Calculations on K2BiNbO6 in Fm-3m with HSE06@PBE yield a calculated band-gap energy of 1.78 eV. Calculations on SnGeO4 in P21/c (+1% (001) biaxial strain) with GGA-PBE yield a calculated band-gap energy of 0.66 eV. Calculations on rhombohedral perovskite rubidium germanium triiodide with GGA-PBEsol yield a calculated band-gap energy of 0.30 eV. With B3PW91, we obtain for InGa2AlAs4 in Pm a calculated band-gap energy of 1.10 eV. Calculations on Sc2AlN3 in C2/m (-4.5% uniaxial strain along [100]) with GGA-PBE yield a calculated band-gap energy of 0.24 eV. Experimentally, unstrained La2O3 (P-3m1) has a band gap of 5.5 eV. Calculations on hexagonal lanthanum sesquioxide in P-3m1 (+1.5% (10-10) biaxial strain) with GGA-PBEsol yield a calculated band-gap energy of 3.75 eV. With HSE06@PBE, we obtain for a 2D form of indium(II) selenide (+0.75% in-plane biaxial strain) a calculated band-gap energy of 2.27 eV. Calculations on Ti3Pd4NiSi8 in Pm (under uniaxial strain of -1.5% in the [100] direction) with RPBE yield a calculated band-gap energy of 0.00 eV. Calculations on Mg3Se2Te in P3m1 (+1.5% (0001) biaxial strain) with HSE yield a calculated band-gap energy of 2.62 eV. Calculations on Hg5Se4Te in Cm (constrained to the Cd5Se4Te lattice) with r2SCAN+D3(BJ) yield a calculated band-gap energy of 0.00 eV. With GGA-PBE, we obtain for InAlSe3 in P63/mmc a calculated band-gap energy of 0.00 eV. Calculations on Ba3ZrTi2O9 in P4/mmm (sheared by +3% between the [100] and [001] axes) with GGA-PBEsol yield a calculated band-gap energy of 1.79 eV.